Calculated properties

Crystal & Case & Functional & Remark & Magnetic moment of the Co solute [μB] \\
\hline
CsCl-type NiAl Σ3 (112)[1-10] symmetric tilt boundary with Co replacing Ni & 4.98 solute atoms per nm² & DFT (LDA) & the solute's site lies off the boundary plane; the functionals differ on the solute's moment & 0.00 \\